trigonal Zr₂HfO₆ [P3̄m1, trigonal], at 10 GPa by GW (G0W0 from PBE) -> calculated smallest valence-to-conduction band gap at the same k-point 5.219 eV
BiInSb₄Te₉, ultrathin sheet, -1.6% biaxial strain in its plane by HSE06@PBE -> calculated smallest valence-to-conduction band gap at the same k-point 1.059 eV
tetragonal Cu₄OCl₂ [I4/mmm, tetragonal] by GLLB-SC -> calculated smallest valence-to-conduction band gap at the same k-point 2.118 eV
monoclinic Al₂PAs [Pm, monoclinic], -0.8% uniaxial strain along [010] by RPBE -> calculated smallest valence-to-conduction band gap at the same k-point 1.453 eV